{"compound": "CuRh2P2I2", "space_group": "F-43m", "method": "LDA", "remark": "doubtful: it includes the strain energy of another functional's geometry", "ΔHf [eV atom⁻¹]": -0.23}
{"compound": "trigonal Ga₃As₂Sb", "space_group": "No. 156", "method": "PBE", "volume [A^3/atom]": 26.0}
{"compound": "rhombohedral Pb₃HgTe₄", "space_group": "No. 160", "method": "PBEsol", "volume [A^3/atom]": 41.9}
{"compound": "CeMo2CSi2", "space_group": "P4/mmm", "system": "+1.5% biaxial strain in the (110) plane", "method": "MACE-MPA-0 (machine-learned potential)", "energy relative to the unstrained structure [meV per atom]": 6.468, "average of the two in-plane principal stresses (tension taken as positive) [GPa]": 4.217}
{"compound": "Co5NiSi3", "space_group": "Amm2", "system": "on the lattice of Pt5NiSi3", "method": "LDA", "theoretical energy band gap [eV]": 0.00}
{"compound": "trigonal HfMo₃N₄", "space_group": "No. 164", "system": "-3% equibiaxial strain in (0001)", "method": "PET-OMAD-S (machine-learned potential)", "volume [A^3/atom]": 9.8}
{"compound": "trigonal Mg₂Pb₂Se₃Te", "space_group": "No. 156", "method": "PBE", "volume [A^3/atom]": 35.0}
{"compound": "rhombohedral FePt₂Ni₄", "space_group": "No. 166", "method": "PBE", "volume [A^3/atom]": 12.8}
{"compound": "WSeO₆", "system": "2D form", "method": "WC", "remark": "doubtful", "work function φ [eV]": 8.90}
{"compound": "monoclinic Hf₂TiS₃Se₃", "space_group": "No. 8", "system": "+0.75% equibiaxial strain in (001)", "method": "HSE06", "theoretical energy band gap [eV]": 0.95}
{"compound": "WHfS₄", "system": "2D form, lattice fixed to that of WMoS₄", "method": "HSE06", "remark": "doubtful: this k-mesh is coarse for a metal", "work function φ [eV]": 6.21}
{"compound": "rhombohedral BiSb₃Te₆", "space_group": "No. 160", "system": "-3.6% axial strain in the [11̄00] direction", "method": "PBE+D3(BJ)", "length of lattice vector a [Å]": 4.198, "c lattice constant [Å]": 60.72, "density [g/cc]": 7.041, "avg. NN distance rNN [Å]": 3.023, "minimum first-shell distance around Sb [Å]": 2.980, "distance from antimony to the furthest atom in its first coordination sphere [Å]": 3.150}
{"compound": "hexagonal Mo₃InS₃", "space_group": "No. 176", "method": "r2SCAN", "VRH shear modulus G [GPa]": 19.95, "VRH Young's modulus [GPa]": 51.45, "C11 [GPa]": 35.76, "C12 [GPa]": 20.17, "C13 [GPa]": 20.60, "C33 [GPa]": 288.4}
{"compound": "MgZn5S6", "space_group": "Cm", "system": "+3% uniaxial strain along [001], other dimensions held", "method": "PBE", "energy relative to the unstrained structure [meV per atom]": 5.483, "tension-positive uniaxial stress [GPa]": 2.982}
{"compound": "MnSiSb2", "space_group": "P3m1", "system": "-1.5% biaxial strain in the (0001) plane", "method": "r2SCAN", "theoretical energy band gap [eV]": 0.00}
{"compound": "orthorhombic ordered Al₀.₇₅In₀.₂₅P", "space_group": "No. 38", "system": "+2.25% axial strain in the [100] direction", "method": "PET-OMat-S (machine-learned potential)", "energy relative to the unstrained structure [meV per atom]": 3.649, "tension-positive uniaxial stress [GPa]": 2.340}
{"compound": "WPtSe4", "space_group": "P2/m", "method": "r²SCAN+rVV10", "density [g/cc]": 8.820, "avg. NN distance rNN [Å]": 2.527, "length of lattice vector a [Å]": 5.688, "lattice constant b [Å]": 3.545, "c lattice constant [Å]": 6.491, "cell angle beta (conventional cell) [deg]": 91.60}
{"compound": "orthorhombic AgSb₂Au", "space_group": "No. 65", "method": "LDA", "volume [A^3/atom]": 21.5}
{"compound": "rhombohedral SbCl₃", "space_group": "No. 148", "method": "PBE+D3(BJ)", "density [g/cc]": 2.946, "avg. NN distance rNN [Å]": 2.458, "length of lattice vector a [Å]": 7.133, "c lattice constant [Å]": 17.50, "mean Cl-site bond distance (CN = 2) [Å]": 2.744, "lab value": "SbCl3 (orthorhombic, Pnma): density = 3.14 g/cm³ (298 K)"}
{"compound": "hexagonal SrPbP", "space_group": "No. 187", "method": "PBE", "volume [A^3/atom]": 29.9}
{"compound": "InGaSe2", "system": "sheet", "method": "HSE06@PBE", "remark": "doubtful", "ionization energy [eV]": 6.43}
{"compound": "Sc2SeTe2", "system": "sheet", "method": "HSEsol", "electron affinity (EA) [eV]": 4.44}
{"compound": "orthorhombic ordered Ta₀.₅Nb₀.₅N", "space_group": "No. 25", "system": "1.5 GPa", "method": "PBEsol", "distance from nitrogen to the furthest atom in its first coordination sphere [Å]": 2.230, "relative volume variation [%]": -0.428}
{"compound": "cubic ordered PbSe₀.₂₅S₀.₇₅", "space_group": "No. 221", "system": "+2.4% equibiaxial strain in (001)", "method": "PBE", "energy relative to the unstrained structure [meV per atom]": 12.37, "average of the two in-plane principal stresses (tension taken as positive) [GPa]": 2.792}